r2SCAN+rVV10 gives bismuth tantalum telluride (BiTaTe₂) [P1] a g(EF) of 0.28 per eV per atom.